First-principles data

Crystal  Space group  Functional  Static εr
rhombohedral Bi2Cl12Cs4Mn  R-3m  r²SCAN+U+rVV10 and HSE06  8.2
monoclinic GeSe3Si  C2/m  r²SCAN and r²SCAN+rVV10  10.2